1. sodium nickelate(010) surface in Pmmn, #59, 11.3 Å thick: optB88-vdW calculated band gap 0.00 eV